Relaxed structures from a DFT study of the reaction WO2Cl2* → WOCl2* + O* on Si-terminated tetragonal WSi2(112) precovered with 7.2 H per nm²

They can include metastable forms and reference structures, such as a clean host or a free molecule. Learned potentials proposed many of the starting structures, and made any amorphous part.

A slab (H9Si60W24), relaxed in rev-vdW-DF2 with the first 48 atoms held:
93
Lattice="12.8777 0 0 -3.2607 9.6582 0 0 0 25" pbc="T T F"
Si 3.079 3.092 6
Si 9.518 3.092 6
Si -0.154 6.311 6
Si 6.285 6.311 6
Si 3.051 9.531 6
Si 9.49 9.531 6
Si 5.51 2.3 6.67
Si 11.949 2.3 6.67
Si 2.276 5.519 6.67
Si 8.715 5.519 6.67
Si -0.957 8.739 6.67
Si 5.482 8.739 6.67
W 1.479 1.485 7.322
W 7.918 1.485 7.322
W 4.685 4.705 7.322
W 11.124 4.705 7.322
W 1.451 7.924 7.322
W 7.89 7.924 7.322
Si 3.887 0.671 7.973
Si 10.326 0.671 7.973
Si 0.654 3.89 7.973
Si 7.093 3.89 7.973
Si 3.86 7.109 7.973
Si 10.299 7.109 7.973
Si 3.085 3.098 8.643
Si 9.524 3.098 8.643
Si -0.148 6.317 8.643
Si 6.29 6.317 8.643
Si 3.057 9.537 8.643
Si 9.496 9.537 8.643
W 5.493 2.283 9.294
W 11.932 2.283 9.294
W 2.26 5.503 9.294
W 8.699 5.503 9.294
W -0.973 8.722 9.294
W 5.465 8.722 9.294
Si 1.462 1.468 9.946
Si 7.901 1.468 9.946
Si 4.668 4.688 9.946
Si 11.107 4.688 9.946
Si 1.435 7.907 9.946
Si 7.874 7.907 9.946
Si 3.893 0.676 10.616
Si 10.332 0.676 10.616
Si 0.66 3.896 10.616
Si 7.099 3.896 10.616
Si 3.866 7.115 10.616
Si 10.304 7.115 10.616
W 3.094 3.083 11.28
W 9.507 3.098 11.283
W -0.161 6.326 11.285
W 6.283 6.301 11.292
W 3.049 9.528 11.293
W 9.493 9.511 11.284
Si 5.496 2.301 11.897
Si 11.95 2.294 11.878
Si 2.281 5.52 11.883
Si 8.705 5.512 11.896
Si -0.966 8.736 11.889
Si 5.462 8.742 11.88
Si 7.91 7.887 12.729
Si 1.459 1.457 12.79
Si 7.92 1.46 12.761
Si 4.665 4.661 12.806
Si 11.126 4.677 12.762
Si 1.439 7.896 12.798
W 0.667 3.901 13.127
W 3.896 0.693 13.224
W 10.362 0.706 13.174
W 7.116 3.907 13.23
W 3.881 7.128 13.249
W 10.32 7.13 13.235
Si 9.551 3.025 13.878
Si 3.05 3.05 13.888
Si -0.132 6.237 13.894
Si 6.308 6.23 13.894
Si 3.069 9.489 13.887
Si 9.49 9.5 13.884
Si 5.88 8.565 14.343
Si 5.752 2.119 14.508
Si -0.666 2.188 14.511
Si 9.01 5.315 14.507
Si 2.427 5.387 14.504
Si -0.747 8.597 14.498
H 3.792 0.436 14.953
H 7.007 3.605 14.955
H 3.801 6.853 14.979
H 10.129 6.901 14.961
H 5.601 2.14 15.999
H 12.098 2.158 16.015
H 8.874 5.31 16.001
H 2.336 5.381 16.002
H -0.85 8.585 15.995
